DFT results

r2SCAN+D3(BJ)-ATM+SOC gives gold replacing zinc in zincblende ZnPo (1-in-16 replacement) a substitution energy of 0.86 eV.